Compound	Symmetry	System	Functional	Remark	Density of states within about 0.4 eV of the Fermi level [states/eV per atom]
YbCu4In	F-43m	-	r2SCAN+D4	-	0.439
4H(b)-TaSe₂	-	Bi substituting for Ta (site 1 of 2), 1 in every 16 substituted	r2SCAN+D3(BJ)	doubtful: the cells may differ in a second way, such as a distortion that only some of them made, so their differences needn't come from the stated change	0.462
PtNiBa₂Ge₆	Amm2	-	LDA	-	0.357
Pd₃Mg₉Sr	P1̄	-	HSE06	-	0.377